* Lu₂MgGe₂ in P4/mbm, No. 127, r2SCAN-relaxed structure: r2SCAN + Boltzmann transport with a constant mean free path (remark: this method missed its lab check; the bands' parts of the mean Hall coefficient nearly cancel, so unequal scattering could change even its sign) apparent carrier conc. n_Hall at 295 K (from magnitude of avg. R_H) 1.78 ×10²² cm⁻³, Hall mobility per nm of mean free path at 295 K 1.09 cm2/V·s
* CaPd₃O₄ in Pm3̄n, No. 223, r2SCAN-relaxed structure: r2SCAN + Boltzmann transport with a constant mean free path (remark: this method missed its lab check; it has a gap, or nearly one, in some functional, so may be no metal; the bands' parts of the mean Hall coefficient nearly cancel, so unequal scattering could change even its sign) apparent carrier conc. n_Hall at 295 K (from magnitude of avg. R_H) 8.80 ×10²² cm⁻³, Hall mobility per nm of mean free path at 295 K 0.0649 cm2/V·s
* YAlGe in Cmcm, No. 63, structure optimized with r2SCAN, axes chosen so that b > c > a: HSE06 + Boltzmann transport with a constant mean free path (remark: the same calculation in r2SCAN missed its lab check; so anisotropic that a polycrystal's value can lie far from the mean) apparent carrier conc. n_Hall at 295 K (from magnitude of avg. R_H) 1.53 ×10²² cm⁻³, Hall mobility per nm of mean free path at 295 K 1.95 cm2/V·s
* Nb₅GaSn₂ in I4/mcm, No. 140, r2SCAN-relaxed structure: r2SCAN + SOC + Boltzmann transport with a constant mean free path (remark: the same calculation in r2SCAN missed its lab check) apparent carrier conc. n_Hall at 295 K (from magnitude of avg. R_H) 2.28 ×10²² cm⁻³, Hall mobility per nm of mean free path at 295 K 1.17 cm2/V·s
* CaHg₂ in P6/mmm, No. 191, r2SCAN-relaxed structure: r2SCAN + Boltzmann transport with a constant mean free path (remark: this method missed its lab check) apparent carrier conc. n_Hall at 295 K (from magnitude of avg. R_H) 2.02 ×10²² cm⁻³, Hall mobility per nm of mean free path at 295 K 1.95 cm2/V·s
* Tl₂PdSe₂ in Pbam, No. 55, at the r2SCAN equilibrium geometry, lattice constants ordered c < a < b: r2SCAN + Boltzmann transport with a constant mean free path (remark: this method missed its lab check; without dispersion, so weakly bound layers or chains may lie too far apart; its Fermi surface is small, so slight doping could change this greatly; it has a gap, or nearly one, in some functional, so may be no metal; so anisotropic that a polycrystal's value can lie far from the mean) apparent carrier conc. n_Hall at 295 K (from magnitude of avg. R_H) 0.00929 ×10²² cm⁻³, Hall mobility per nm of mean free path at 295 K 9.08 cm2/V·s
* Ca₂Hg in Pnma, No. 62, r²SCAN meta-GGA geometry, axes labelled c, a, b from longest to shortest: LAK + Boltzmann transport with a constant mean free path (remark: the same calculation in r2SCAN missed its lab check; so anisotropic that a polycrystal's value can lie far from the mean) apparent carrier conc. n_Hall at 295 K (from magnitude of avg. R_H) 0.844 ×10²² cm⁻³, Hall mobility per nm of mean free path at 295 K 3.36 cm2/V·s
* Pd₅Al₃ in Pbam, No. 55, at the r2SCAN equilibrium geometry, lattice constants ordered c < a < b: HSE06 + Boltzmann transport with a constant mean free path (remark: the same calculation in r2SCAN missed its lab check) apparent carrier conc. n_Hall at 295 K (from magnitude of avg. R_H) 1.57 ×10²² cm⁻³, Hall mobility per nm of mean free path at 295 K 2.24 cm2/V·s
* Ca₅Pb₃ in P6₃/mcm, No. 193, r2SCAN-relaxed structure: r2SCAN + Boltzmann transport with a constant mean free path (remark: this method missed its lab check; so anisotropic that a polycrystal's value can lie far from the mean) apparent carrier conc. n_Hall at 295 K (from magnitude of avg. R_H) 0.515 ×10²² cm⁻³, Hall mobility per nm of mean free path at 295 K 3.46 cm2/V·s
* Y₄Rh₉Si₅ in R3̄m, No. 166, r2SCAN-relaxed structure: r2SCAN + Boltzmann transport with a constant mean free path (remark: this method missed its lab check; so anisotropic that a polycrystal's value can lie far from the mean) apparent carrier conc. n_Hall at 295 K (from magnitude of avg. R_H) 1.28 ×10²² cm⁻³, Hall mobility per nm of mean free path at 295 K 2.45 cm2/V·s
* W2N in I41/amd, r2SCAN structure: LAK + Boltzmann transport with a constant mean free path (remark: the same calculation in r2SCAN missed its lab check; the lattice has imaginary phonons at 295 K in one or more functionals) apparent carrier conc. n_Hall at 295 K (from magnitude of avg. R_H) 3.28 ×10²² cm⁻³, Hall mobility per nm of mean free path at 295 K 2.12 cm2/V·s
* Rb₂SbBr₆ (rubidium hexabromoantimonate(IV)) in Fm3̄m, No. 225, r2SCAN-relaxed structure: LAK + Boltzmann transport with a constant mean free path (remark: the same calculation in r2SCAN missed its lab check; without dispersion, so weakly bound layers or chains may lie too far apart) apparent carrier conc. n_Hall at 295 K (from magnitude of avg. R_H) 1.03 ×10²² cm⁻³, Hall mobility per nm of mean free path at 295 K 0.934 cm2/V·s
* Y₃Ru in Pnma, No. 62, at the r2SCAN equilibrium geometry, lattice constants ordered c < a < b: HSE06 + Boltzmann transport with a constant mean free path (remark: the same calculation in r2SCAN missed its lab check) apparent carrier conc. n_Hall at 295 K (from magnitude of avg. R_H) 5.56 ×10²² cm⁻³, Hall mobility per nm of mean free path at 295 K 0.306 cm2/V·s
* La3Ni4Ga2 in C2/m, r2SCAN structure, axes b < c < a: r2SCAN + Boltzmann transport with a constant mean free path (remark: this method missed its lab check; the bands' parts of the mean Hall coefficient nearly cancel, so unequal scattering could change even its sign) apparent carrier conc. n_Hall at 295 K (from magnitude of avg. R_H) 3.73 ×10²² cm⁻³, Hall mobility per nm of mean free path at 295 K 0.919 cm2/V·s
* V (vanadium) in Im3̄m, No. 229, r2SCAN-relaxed structure: LAK + Boltzmann transport with a constant mean free path (remark: the same calculation in r2SCAN missed its lab check) apparent carrier conc. n_Hall at 295 K (from magnitude of avg. R_H) 8.86 ×10²² cm⁻³, Hall mobility per nm of mean free path at 295 K 1.93 cm2/V·s
* YPt2 in Fd-3m, r2SCAN structure: LAK + Boltzmann transport with a constant mean free path (remark: the same calculation in r2SCAN missed its lab check) apparent carrier conc. n_Hall at 295 K (from magnitude of avg. R_H) 2.54 ×10²² cm⁻³, Hall mobility per nm of mean free path at 295 K 1.40 cm2/V·s
* HfNi₂Si₂ in I4/mmm, No. 139, r2SCAN-relaxed structure: LAK + Boltzmann transport with a constant mean free path (remark: the same calculation in r2SCAN missed its lab check) apparent carrier conc. n_Hall at 295 K (from magnitude of avg. R_H) 8.33 ×10²² cm⁻³, Hall mobility per nm of mean free path at 295 K 0.760 cm2/V·s
* Rb4Au7Sn2 in R-3m, r2SCAN structure: HSE06 + Boltzmann transport with a constant mean free path (remark: the same calculation in r2SCAN missed its lab check) apparent carrier conc. n_Hall at 295 K (from magnitude of avg. R_H) 0.387 ×10²² cm⁻³, Hall mobility per nm of mean free path at 295 K 3.35 cm2/V·s
* Hf2Ge in I4/mcm, r2SCAN structure: HSE06 + Boltzmann transport with a constant mean free path (remark: the same calculation in r2SCAN missed its lab check; so anisotropic that a polycrystal's value can lie far from the mean) apparent carrier conc. n_Hall at 295 K (from magnitude of avg. R_H) 1.18 ×10²² cm⁻³, Hall mobility per nm of mean free path at 295 K 2.66 cm2/V·s
* TaSn2 in Fddd, r2SCAN structure, axes a < b < c: PBEsol + Boltzmann transport with a constant mean free path (remark: the same calculation in r2SCAN missed its lab check) apparent carrier conc. n_Hall at 295 K (from magnitude of avg. R_H) 7.36 ×10²² cm⁻³, Hall mobility per nm of mean free path at 295 K 0.464 cm2/V·s
* Os₃Sn₇ in Im3̄m, No. 229, r2SCAN-relaxed structure: r2SCAN + SOC + Boltzmann transport with a constant mean free path (remark: the same calculation in r2SCAN missed its lab check) apparent carrier conc. n_Hall at 295 K (from magnitude of avg. R_H) 0.279 ×10²² cm⁻³, Hall mobility per nm of mean free path at 295 K 6.08 cm2/V·s
* LiMgPdSb in F4̄3m, No. 216, r2SCAN-relaxed structure: HSE06 + Boltzmann transport with a constant mean free path (remark: the same calculation in r2SCAN missed its lab check; the lattice has imaginary phonons at 295 K in one or more functionals) apparent carrier conc. n_Hall at 295 K (from magnitude of avg. R_H) 0.919 ×10²² cm⁻³, Hall mobility per nm of mean free path at 295 K 1.03 cm2/V·s
* W₂NiP₃ in C2/m, No. 12, r2SCAN-optimized geometry with lattice parameters b < c < a: HSE06 + Boltzmann transport with a constant mean free path (remark: the same calculation in r2SCAN missed its lab check) apparent carrier conc. n_Hall at 295 K (from magnitude of avg. R_H) 1.46 ×10²² cm⁻³, Hall mobility per nm of mean free path at 295 K 1.77 cm2/V·s
* C49 hafnium disilicide in Cmcm, No. 63, at the r2SCAN equilibrium geometry, lattice constants ordered c < a < b: r2SCAN + SOC + Boltzmann transport with a constant mean free path (remark: the same calculation in r2SCAN missed its lab check; so anisotropic that a polycrystal's value can lie far from the mean) apparent carrier conc. n_Hall at 295 K (from magnitude of avg. R_H) 0.377 ×10²² cm⁻³, Hall mobility per nm of mean free path at 295 K 7.37 cm2/V·s
* MgCuSn in F4̄3m, No. 216, r2SCAN-relaxed structure: r2SCAN + SOC + Boltzmann transport with a constant mean free path (remark: the same calculation in r2SCAN missed its lab check) apparent carrier conc. n_Hall at 295 K (from magnitude of avg. R_H) 3.11 ×10²² cm⁻³, Hall mobility per nm of mean free path at 295 K 1.84 cm2/V·s
* C15 LaOs₂, r2SCAN-relaxed structure: LAK + Boltzmann transport with a constant mean free path (remark: the same calculation in r2SCAN missed its lab check) apparent carrier conc. n_Hall at 295 K (from magnitude of avg. R_H) 2.62 ×10²² cm⁻³, Hall mobility per nm of mean free path at 295 K 2.24 cm2/V·s
* Ti2CdC in P63/mmc, r2SCAN structure: LAK + Boltzmann transport with a constant mean free path (remark: the same calculation in r2SCAN missed its lab check; so anisotropic that a polycrystal's value can lie far from the mean) apparent carrier conc. n_Hall at 295 K (from magnitude of avg. R_H) 1.50 ×10²² cm⁻³, Hall mobility per nm of mean free path at 295 K 2.91 cm2/V·s
* LuOs₃B₂ in P6/mmm, No. 191, r2SCAN-relaxed structure: r2SCAN + SOC + Boltzmann transport with a constant mean free path (remark: the same calculation in r2SCAN missed its lab check; the mean Hall coefficient's sign depends on the scattering that is assumed) apparent carrier conc. n_Hall at 295 K (from magnitude of avg. R_H) 6.72 ×10²² cm⁻³, Hall mobility per nm of mean free path at 295 K 0.619 cm2/V·s
* La₃Al in Pm3̄m, No. 221, r2SCAN-relaxed structure: LAK + Boltzmann transport with a constant mean free path (remark: the same calculation in r2SCAN missed its lab check; the lattice has imaginary phonons at 295 K in one or more functionals) apparent carrier conc. n_Hall at 295 K (from magnitude of avg. R_H) 5.83 ×10²² cm⁻³, Hall mobility per nm of mean free path at 295 K 0.890 cm2/V·s
* Ca₃Al₂Ge₂ in Immm, No. 71, r2SCAN-relaxed structure, a < b < c: r2SCAN + Boltzmann transport with a constant mean free path (remark: this method missed its lab check; so anisotropic that a polycrystal's value can lie far from the mean) apparent carrier conc. n_Hall at 295 K (from magnitude of avg. R_H) 2.56 ×10²² cm⁻³, Hall mobility per nm of mean free path at 295 K 0.639 cm2/V·s
* LaGaBi₂ in P6/mmm, No. 191, r2SCAN-relaxed structure: PBEsol + Boltzmann transport with a constant mean free path (remark: the same calculation in r2SCAN missed its lab check; without dispersion, so weakly bound layers or chains may lie too far apart; so anisotropic that a polycrystal's value can lie far from the mean) apparent carrier conc. n_Hall at 295 K (from magnitude of avg. R_H) 1.13 ×10²² cm⁻³, Hall mobility per nm of mean free path at 295 K 1.72 cm2/V·s
* Nb₃Al₂C in P4₁32, No. 213, r2SCAN-relaxed structure: r2SCAN + SOC + Boltzmann transport with a constant mean free path (remark: the same calculation in r2SCAN missed its lab check) apparent carrier conc. n_Hall at 295 K (from magnitude of avg. R_H) 0.469 ×10²² cm⁻³, Hall mobility per nm of mean free path at 295 K 3.72 cm2/V·s